Within rev-vdW-DF2//r2SCAN+rVV10, the reaction O-GaEt2* + H2O2 → O-GaEt(OOH)* + C2H6 (co-reactant's ligand exchange; following O-H* + GaEt3 → O-GaEt2* + C2H6; the grafted Ga is bonded to one O and one OH of the surface) on SiO2(101) (α-cristobalite, 4.9 single silanols/nm²) (slab area 1.63 nm² per cell) (remark: not checked against measurements; includes a rearrangement of the surface) is found to have a reactant E_ad (negative for exothermic adsorption) of -0.76 eV.

The etch step F2(g) → F (on a further Ge) + F (on the site's neighbour Ge and the site's own Ge), with the surface's Ge-Ge (the named bond) parted (the first reaction of F2 near the Ge-Ge back bond of (*Ge)2GeF2; once the site has reacted with 1 HF) on Ge(111) with a single hydrogen atom chemisorbed on each first-layer germanium atom (supercell cross-section 1.25 nm²) was studied in rev-vdW-DF2//r2SCAN+rVV10 (remark: not checked against measurements), where its initial-state adsorption energy E_ad (negative for binding) equals -0.14 eV and its energy of reaction (infinitely separated reactants to product) equals -4.43 eV.